When Au$_{3}$Pd$_{4}$Pt (I4/mmm) is calculated with r2SCAN, the E$_{form}$ is -0.06 eV atom⁻¹.

We ran r2SCAN on Al$_{4}$CaS$_{7}$ (Pmn2$_{1}$) and found that its E$_{form}$ is -1.41 eV atom⁻¹.

We ran r2SCAN on Ir$_{6}$NbV (P$\bar{6}$m2) and found that its E$_{form}$ is -0.60 eV atom⁻¹.

When Ag$_{3}$BaGa$_{2}$ (C2/m) is calculated with r2SCAN, the E$_{form}$ is -0.24 eV atom⁻¹.

When ScZr (Pmmn) is calculated with r2SCAN, the E$_{form}$ is 0.01 eV atom⁻¹.

We ran r²SCAN+rVV10 on C$_{7}$H$_{9}$NO (P2$_{1}$/c) and found that its E$_{form}$ is -0.20 eV atom⁻¹.

When LiNa$_{2}$Se$_{6}$Y$_{3}$ (C2/m) is calculated with r²SCAN+rVV10, the E$_{form}$ is -1.98 eV atom⁻¹.

We ran r2SCAN on AgCo$_{3}$Ti$_{8}$ (P4/mmm) and found that its E$_{form}$ is -0.21 eV atom⁻¹.

When Be$_{7}$Rh$_{5}$ (Immm) is calculated with r2SCAN, the E$_{form}$ is -0.64 eV atom⁻¹.

When B$_{4}$CrLu (Pbam) is calculated with r2SCAN, the E$_{form}$ is -0.73 eV atom⁻¹.

We ran r²SCAN+rVV10 on DyK$_{3}$S$_{6}$Sm$_{2}$ (C2/m) and found that its E$_{form}$ is -2.18 eV atom⁻¹.

We ran r²SCAN+rVV10 on MnSe$_{3}$Ti (P2$_{1}$/m) and found that its E$_{form}$ is -1.07 eV atom⁻¹.

When Br$_{6}$HgK$_{2}$Zn$_{2}$ (P$\bar{1}$) is calculated with r²SCAN+rVV10, the E$_{form}$ is -1.23 eV atom⁻¹.

We ran r2SCAN on CaNaO$_{12}$ScSi$_{4}$Zn (C2) and found that its E$_{form}$ is -3.02 eV atom⁻¹.

We ran r2SCAN on GeNi$_{14}$W (P4/mmm) and found that its E$_{form}$ is -0.03 eV atom⁻¹.

We ran r²SCAN+U on CuNaO$_{4}$Pt (C2/m) and found that its E$_{form}$ is -0.98 eV atom⁻¹.